Calculated properties

A H–N defect pair (Hᵢ–Nᵢ) in diamond cubic Si (most stable configuration of each charge state) was studied in DFT (r2SCAN), where its algebraically smallest eigenvalue of Pij, the elastic dipole tensor, in the 0 charge state (positive if the crystal expands) equals 2.6 eV, its P2 (q = 0), elastic dipole tensor eigenvalue with P1 ≤ P2 ≤ P3 (positive for expansion) equals 2.9 eV and its P1 in the 0 charge state (elastic dipole principal values ordered P1 ≥ P2 ≥ P3, positive for dilatation of the crystal) equals 19.7 eV.
An Ag-on-Hf substitution (AgHf) in Hf1 O4 Zr1 (Pc) (chemically ordered alloy, most stable configuration at every charge state) was studied in DFT (r2SCAN) (remark: the supercell may bias an open shell's anisotropy; not checked against measurements), where its lowest principal value of the force dipole tensor at defect charge q = -2, Fermi level at the top of the valence band (positive when it dilates the crystal) equals 3.7 eV, its intermediate principal value of the force dipole tensor (elastic dipole, positive for dilation of the crystal) in the -2 charge state, EF at the valence band top equals 8.5 eV and its largest principal value of the elastic dipole tensor in charge state -2 with the Fermi level at the VBM (positive for lattice expansion) equals 13.7 eV.